Simulation summary

H2O on a clean Ge(111) slab with a (2×2) adatom–rest-atom structure (molecularly adsorbed at 0.60 per nm²) was studied in r2SCAN+rVV10 (remark: this method missed its lab check), where its adsorption energy (negative if bound) equals -0.28 eV.
Within optB86b-vdW on r2SCAN geometries, Co diffusion by exchange with a vacancy in TaN (tantalum mononitride) (P-6m2) (substitutional on the N site, paired with a N vacancy, chemical potentials limited by the elemental phases or spontaneous vacancy formation, competing compounds neglected) (remark: the same calculation in r2SCAN missed its lab check; a lower path may be missing; diffusion in real samples may be far faster) is found to have an activation energy of diffusion with equilibrium vacancies (Ta-rich) of 4.40 eV and an activation energy of diffusion with equilibrium vacancies (N-rich) of 7.06 eV.
Within r²SCAN, V_Ga decorated with H near the a-Al2O3/a-InGaZnO4 interface (2.2 Å into the a-InGaZnO4 from interface 1) (remark: one site in one model; includes a wider rearrangement of the stack; the passivant doesn't stay bonded at the defect; an unsure charge correction; not checked against measurements) is found to have a binding energy (positive if bound) relative to a free H atom (Fermi level at the VBM of amorphous InGaZnO4) of 5.01 eV.
Within transition-state theory on ωB97M-V//r2SCAN+rVV10 with a CCSD(T) cluster correction, the reaction O-H* + Si2H6 → O-SiH3* + SiH4 (first ligand exchange) on low-cristobalite SiO2(101) with 4.9 single silanol groups per square nanometre (A = 1.63 nm² per surface cell) (remark: r2SCAN+rVV10 missed its lab check on barriers; a lower path may exist) is found to have a log10 of the rate of crossing the barrier in s⁻¹ (from the gas at 1 Torr, per free site, 100 °C) of -19.4, a log10 of the rate of crossing the barrier in s⁻¹ (from the gas at 1 Torr, per free site, 200 °C) of -15.0, a log10 of the rate of crossing the barrier in s⁻¹ (from the gas at 1 Torr, per free site, 300 °C) of -12.1, a log10 of the rate of crossing the barrier in s⁻¹ (from the gas at 1 Torr, per free site, 400 °C) of -10.0, a log10 of the rate constant of crossing the barrier in s⁻¹ (from the adsorbed state, 100 °C) of -13.8 and a log10 of the rate constant of crossing the barrier in s⁻¹ (from the adsorbed state, 200 °C) of -8.5.
Within r2SCAN+rVV10, polar orthorhombic (Pca21) ZrO2 with Ga on 12.5% of the cation sites and Ta on 12.5% of the cation sites (stress-free, one quasi-random Zr24Ga4Ta4O64 cell) is found to have an effective coordination number of O of 3.1 and a mean bond length of O of 2.096 Å.
Within PBE0-D3(BJ)//ωB97X-D3(BJ), the gas-phase reaction HF + Si(NH2)3 → H + SiF(NH2)3 (second reactant: a molecular model of a K centre, which is a threefold Si with an unpaired electron; surface modeled: silicon nitride) (remark: not checked against measurements) is found to have an activation enthalpy at 298 K (from separated reactants, doublet path) of 30.5 kJ/mol.
Within RPBE//rev-vdW-DF2, surface-bound Co(CH3N(CH3)CH2CHN(CH3)CH3) on cobalt (0001) (remark: the same calculation in rev-vdW-DF2 missed its lab check) is found to have a formation energy (against Co(s), CH4(g), NH3(g) and H2(g)) of 8.71 eV.
Within r2SCAN+rVV10 on rescaled r2SCAN geometries, S bound to the Ti vacancy in TiSi2 (titanium disilicide) (Fddd) (S with 4 Ti and 6 Si neighbors, one Si leaving its site to form the antisite Si_Ti) (remark: not checked against measurements) is found to have a binding energy of interstitial S to the vacancy (positive if they attract, without zero-point energy) of 2.30 eV and a binding energy of interstitial S to the vacancy (positive if they attract, with zero-point energy from r2SCAN) of 2.31 eV.
Within r²SCAN, an In atom (with a share of the trapped electrons; neighbours O at 2.13, 2.20, 2.22, 2.28 and 2.59 Å; nearest metal In at 2.87 Å; 2.07 Å from the defect) at an O vacancy (charge 0; the missing O was bonded to 2 In and 2 Ga; nearest metals In at 2.1 Å, In at 2.1 Å, Ga at 2.1 Å, Ga at 2.4 Å and In at 3.5 Å) in amorphous In-Ga-Zn oxide (In:Ga:Zn = 3:2:1) (remark: not checked against measurements; a learned potential made the glass; with the core hole its sign may differ) is found to have an initial-state In 1s binding-energy shift (relative to its element's mean in the defect-free film) of 0.14 eV and an initial-state In 1s binding-energy shift (relative to the same atom without the defect) of 0.17 eV.
an interstitial O at the 180° domain wall on (010) in polar orthorhombic (Pca21) Hf0.5Zr0.5O2 (with the tetragonal pattern reversed and the polar layers in register, which is locally Pbca, cations ordered in planes that alternate along c, charge -2, defect at (0, 0, 0.5) of the non-polar parent's cell, one defect per 53 Å² of wall) was studied in HSE06 on r2SCAN+rVV10 geometries (remark: not checked against measurements; the defect partly reverses its neighbours; the defect changes its form as the wall passes; a layer can be half reversed, so the wall's places are only nominal; the extra O can hold its layer partly reversed; uncorrected for its images' field, which can attract the wall), where its binding energy to the wall (positive if they attract) equals 0.027 eV.
Within ωB97M-V without VV10//ωB97X-D3(BJ), gaseous Hf(OtBu)3 (name: tris(tert-butoxo)hafnium) (remark: not checked against measurements) is found to have a mean static electronic polarizability of 32.0 Å³.
Within r2SCAN+rVV10, P21/c Hf0.5Zr0.5O2 with 3.12% of the cations replaced by Ba, charge-balanced by O vacancies at 1.56% site concentration (polar-phase (001) in-plane lattice, ε∥ = +3%, this phase in its lowest-energy epitaxial orientation, single quasirandom Zr16Hf15BaO63 supercell) (remark: not checked against measurements) is found to have a computed band gap (counting any defect levels) of 4.24 eV.
the C + Lu system (two neutral atoms in free space) (lowest-energy state found, classical scattering from the repulsive branch, C incident on Lu at rest, as a function of laboratory energy) was studied in scalar-relativistic r2SCAN (remark: not checked against measurements), where its nuclear stopping cross section (at 107 eV) equals 32.4 eV Å², its nuclear stopping cross section (at 321 eV) equals 59.3 eV Å², its nuclear stopping cross section (at 1069 eV) equals 98.4 eV Å² and its nuclear stopping cross section (at 3206 eV) equals 138 eV Å².
One impact of a neutral 15 eV He atom on clean W(100) (normal incidence, impact parameters 0.93 Å to top-layer W and 1.44 Å to W at depth 1.5 Å, slab at 0 K, depth measured from the topmost host atom, positive inward) was studied in r2SCAN molecular dynamics (remark: one trajectory, not a mean), where its gain in potential energy (at 16.4 fs) equals 3.66 eV, its gain in potential energy (at 19.4 fs) equals 6.70 eV, its gain in potential energy (at 32.8 fs) equals 6.86 eV, its gain in potential energy (at 40.3 fs) equals 10.68 eV, its gain in potential energy (at 49.6 fs) equals 1.67 eV and its gain in potential energy (at 60.2 fs) equals 0.98 eV.
Within r²SCAN, an O atom (bonded to 3 In and 1 Zn; to 2 In and 2 Zn without the defect; 2.54 Å from the defect) at an O vacancy holding one H (charge -1; as H on metal; the missing O was bonded to 2 In and 1 Zn; nearest metals In at 1.6 Å, In at 1.8 Å, Zn at 2.2 Å, Zn at 2.6 Å and In at 3.4 Å) in a-InGaZnO4 at a low density of 5.24 g/cm³ (remark: such values missed their lab check; a learned potential made the glass; metals trap two of the electrons, and in HSE06 such forms are almost never as stable as charge +1) is found to have a quadrupole coupling C_Q of ¹⁷O of 1.87 MHz and a field-gradient asymmetry η of 0.58.
a near-interface N dangling bond back-bonded to three Ga for Si3N4 on polar GaN faces (1.0 Å into the GaN from interface 2, the N face, (000-1), of GaN against Si3N4, total charge +1, reaction: N-H + H on an anion → bare N + H2) was studied in HISS (remark: one path at one site in one model; the bonds that change differ from those named; the end was held apart, and is no minimum; the H2 is bound to the site; a doubtful saddle; no saddle lies above both ends; more than one step, with one saddle converged; a lower spin state wasn't relaxed; not checked against measurements), where its reverse barrier equals 0.00 eV.
Within B3LYP-D4/C-PCM, the second intermediate in the aqueous cleavage of the Si-Si bond of SiH2-SiH2 in the ring SiH2(SiH2)4 (a cluster model of amorphous silicon) by F⁻ (3 further explicit waters, etchant at 1 mol/L, associative path; at this point: with the bond broken and a new group on the center) is found to have a Si-Si distance (bond to the leaving group) of 4.685 Å, a Si-F distance (new bond) of 1.672 Å and an angle between the new bond and the bond to the leaving group of 138 degrees.
Within r²SCAN, an In atom (bonded to 5 O; 3.73 Å from the defect) at an O vacancy holding two H (charge 0; as two H on metals; the missing O was bonded to 1 Ga and 3 Zn; nearest metals Zn at 1.7 Å, Zn at 1.9 Å, Zn at 1.9 Å, Ga at 2.4 Å and In at 3.5 Å) in non-crystalline In–Ga–Zn oxide with [In]:[Ga]:[Zn] = 1:2:1 (remark: not checked against measurements; a learned potential made the glass; includes a lasting rearrangement of the glass; with the core hole its sign may differ) is found to have an initial-state In 1s binding-energy shift (relative to its element's mean in the defect-free film) of 0.00 eV and an initial-state In 1s binding-energy shift (relative to the same atom without the defect) of 0.20 eV.
Within transition-state theory on r2SCAN+rVV10, the reaction WF6 → WF5* + F* on a-Al2O3 with a surface OH coverage of 7.2 per nm² (supercell area 1.11 nm², p_gas = 10 Pa) (remark: this method missed its lab check on sticking probabilities; a higher saddle may lie on the way; includes a surface proton's move; one patch of a glass that a learned potential made; other bonds change too; the saddle may be that of another motion; the slab has a lower form) is found to have a log10 of the prefactor of the reaction from the adsorbed state in s⁻¹ (250 °C) of 13.5 and a log10 of the rate constant of the reaction from the adsorbed state in s⁻¹ (250 °C) of 8.6.
An Al atom (bonded to 7 Ti at 2.80 to 3.05 Å and 1 Hf at 3.36 Å; in the electrode's outer plane) in a stack of monoclinic HfO2(001) sandwiched between Ti3AlC(001) electrodes was studied in PBEsol ΔSCF on r2SCAN geometries (remark: atoms' shifts narrowly missed their lab check; one small model of the interface; the stack's own moments are left out; the frozen core made Al's shifts 12% off in test molecules), where its core-level Al 2p binding-energy shift (relative to the mean line inside the electrode) equals 0.21 eV, its initial-state part of the Al 2p shift (relative to the mean line inside the electrode) equals 0.38 eV and its final-state (screening) part of the Al 2p shift (relative to the mean line inside the electrode) equals -0.17 eV.
The reaction N-H* + ZrCl4 → N-ZrCl3* + HCl (first ligand exchange) on β-Si3N4(0001) substrate with reactive-site densities of 6.0 NH2/nm² and 6.0 NH/nm² (A = 1.50 nm² per surface cell) was studied in transition-state theory on RPBE//r2SCAN+rVV10 (remark: r2SCAN+rVV10 missed its lab check on barriers; a higher saddle may lie on the way; other bonds change too; the products lie above the transition state), where its log10 of the rate constant of crossing the barrier in s⁻¹ (from the adsorbed state, 100 °C) equals -3.8, its log10 of the rate constant of crossing the barrier in s⁻¹ (from the adsorbed state, 200 °C) equals -0.2, its log10 of the rate constant of crossing the barrier in s⁻¹ (from the adsorbed state, 300 °C) equals 2.1 and its log10 of the rate constant of crossing the barrier in s⁻¹ (from the adsorbed state, 400 °C) equals 3.8.
Pca21-phase ZrO2 with aluminum on 6.25% of its cation sites, 1.56% of its O sites vacant to compensate and a further 1.56% vacant without compensation (0 GPa, Zr30Al2O62 quasirandom supercell, single configuration) was studied in PBEsol (remark: not checked against measurements), where its lattice constant a equals 5.231 Å, its lattice constant b equals 5.027 Å and its lattice constant c equals 5.045 Å.
Within harmonic transition-state theory on RPBE//rev-vdW-DF2, the CH2CHC* + O* → CHCHC* + OH* step on the (111) surface of Rh is found to have a log10 of the forward rate constant in s⁻¹ (200 °C, per site at unit coverages) of -0.7, a log10 of the forward rate constant in s⁻¹ (300 °C, per site at unit coverages) of 1.7, a log10 of the forward rate constant in s⁻¹ (400 °C, per site at unit coverages) of 3.4 and a log10 of the backward rate constant in s⁻¹ (300 °C, per site at unit coverages) of 5.1.
Within LAK on r2SCAN geometries, an O atom (bonded to 2 In and 1 Ga at 1.88 to 2.18 Å) in non-crystalline In–Ga–Zn oxide with [In]:[Ga]:[Zn] = 2:2:1 (defect-free quenched configuration #3) (remark: such values missed their lab check; a learned potential made the glass) is found to have a quadrupole coupling C_Q of ¹⁷O of 4.07 MHz.
the Ne + Ru system (two neutral atoms in free space) (lowest state found, E(AB) − E(A) − E(B)) was studied in scalar-relativistic LDA (remark: not checked against measurements), where its interaction energy (0.5 Å apart) equals 872.4 eV, its interaction energy (0.6 Å apart) equals 472.8 eV, its interaction energy (0.7 Å apart) equals 270.1 eV, its interaction energy (0.8 Å apart) equals 164.0 eV, its interaction energy (0.9 Å apart) equals 103.6 eV and its interaction energy (1 Å apart) equals 66.21 eV.
Within ωB97M-V//ωB97X-D3(BJ), the gas-phase electron-impact dissociative ionization SnCl3(NiPr2) + e⁻ → SnCl2(NiPr2)⁺ (weakly bound complex) + Cl + 2e⁻ (remark: not checked against measurements) is found to have a thermochemical threshold energy at 0 K of 8.97 eV.
F_i in a-In-Ga-Zn-O (In:Ga:Zn = 3:1:2) (site of a threefold-coordinated fluoride anion at charge -1, F bound to Zn at 1.96 Å and In at 2.20 and 2.54 Å, EF at the bottom of the conduction band, with respect to ½F2) was studied in HISS (remark: a learned potential made the glass; not checked against measurements; one site in one model), where its formation energy (charge -1) equals -3.79 eV.
a single Au adatom on suspended single-layer 1H-MoS2 in which one vertical S pair is replaced by O (as adsorbed, periodic sheet model with 81 atoms) was studied in HSE06+rVV10 on r2SCAN+rVV10 geometries, where its highest filled level relative to the vacuum (on the atom's side) equals -5.32 eV and its lowest empty level relative to the vacuum (on the atom's side) equals -4.44 eV.
Within B2GP-PLYP-D3(BJ)//ωB97X-D3(BJ), the gas-phase dissociative ionization e⁻ + B(AsH3) → B + AsH3⁺ + 2 e⁻ (remark: not checked against measurements) is found to have a thermochemical threshold energy at 0 K of 9.86 eV.
Migration of the Al_Si–Vac_Si pair in c-elemental silicon (path: the lowest for long-range travel, charge 0) was studied in PBEsol, where its migration barrier equals 1.43 eV.
Within r2SCAN+rVV10, an Al atom (bonded to 2 C, and to O and Ru of the surface) of intact adsorbed AlHMe2 on (2×2)-O_hcp/Ru(0001) at θ_O = 0.25 (adsorption density 0.99 nm⁻²) (remark: partly dissociated, with a bond stretched by over 18%; at best metastable, as a reacted form is lower) is found to have a bond length Al-C of 1.96 Å, a bond length Al-O (to the surface) of 1.87 Å, a bond length Al-Ru (to the surface) of 2.96 Å and a height above the adsorbate-free surface's top heavy atom of 1.3 Å.
Within ωB97M-V//ωB97X-D3(BJ), gaseous MnMe(CO) (name: carbonyl(methyl)manganese) (remark: not checked against measurements; a structure keeps a stray imaginary mode; spin-contaminated) is found to have a vertical electron affinity of 0.74 eV and an adiabatic electron affinity of 0.78 eV.